compound	case	method	remark	harmonic wavenumber [cm-1]
α-cristobalite SiO2(101) with a single-silanol density of 4.9 nm⁻²	band of the O-H stretch of hydrogen-bonded OH bonded to Si (one mode per cell) at the reacting site before the step O-Hf(OMe)3* + H2S → O-Hf(OMe)2(SH)* + MeOH (earlier: Hf(OMe)4 monomer binds at O-H and loses OMe as MeOH), 1.6 nm² per periodic cell	rev-vdW-DF2	such values missed their lab check in r2SCAN+rVV10	3260